[r2SCAN on r2SCAN+rVV10 geometries] unsupported 5-cation-layer Hf₀.₅Zr₀.₅O₂ (111) slab cleaved from the centrosymmetric orthorhombic Pbcn phase, indexed with a = 4.9 Å, b = 5.7 Å, c = 5.2 Å, alternating Hf/Zr layers, coverage of 2 H₂O per 48 Å² surface cell on each side (remark: not checked against measurements; it may have no barrier to the lower form; only metastable): E − E_ref (ref.: bulk monoclinic P21/c with isolated H₂O at 0 K) = 178.7 meV per cation
[LDA on r2SCAN+rVV10 geometries] unsupported 6-cation-layer HfO₂ (010) slab cleaved from the centrosymmetric orthorhombic Pbcn phase, indexed with a = 4.9 Å, b = 5.7 Å, c = 5.2 Å, coverage of 1 H₂O per 25 Å² on each surface (remark: not checked against measurements; it may have no barrier to the lower form; only metastable): E − E_ref (ref.: bulk monoclinic P21/c with isolated H₂O at 0 K) = 313.6 meV per cation